DFT-PBEsol predicts that trigonal Au3CuNi2Sn6 (P-31c, #163) (at 8 GPa) has an electronic DOS in a window of about ±0.4 eV centered on the Fermi energy of 0.358 states/eV per atom.